Al2Se2S (space group I41md), for T = 600 K; r²SCAN+rVV10; κ_L along a in a single 100 nm grain: 1.4 W/m·K; lattice thermal conductivity along the b axis within a single 100 nm grain: 1.4 W/m·K; lattice thermal conductivity κ_L of an individual 100 nm crystallite along the c axis: 1.1 W/m·K
Ho3GaS6 (space group Cmc21); r2SCAN; mean on-site force constant Φ_ii of Ho: 133 N/m; mean on-site force constant Φ_ii of Ga: 183 N/m; mean on-site force constant Φ_ii of S: 126 N/m